Q: What does PBEsol give for Zr₆FeGaSn intermetallic [P6̄]?
A: The energy of mixing from Zr6FeGa2 and Zr6FeSn2 in the P-62m structure is 1.129 meV/atom.